* MoCrC₂ (#194), neutral Mo antisite on the Cr site (Mo_Cr), 32 atoms per supercell: DFT (LDA) density of states within about 0.4 eV of the Fermi level 0.367 states/eV per atom
* LaYO₃(112̄0) surface (#156), 5.7 Å slab: DFT-PBEsol mean distance to the nearest neighbour 2.195 Å, distance between the film's outermost nuclei 4.403 Å, shortest distance between two atoms 2.053 Å
* CoPdNi, film with its surfaces parallel to the (112̄0) planes, thickness ≈ 8 Å: DFT-PBEsol lattice constant a 4.488 Å, lattice constant b 6.202 Å, mean distance to the nearest neighbour 2.398 Å, height between the outermost atoms 6.758 Å
* Al2PAs (Cm): DFT-PBEsol lattice constant a 20.45 Å, lattice constant b 3.942 Å, lattice constant c 6.821 Å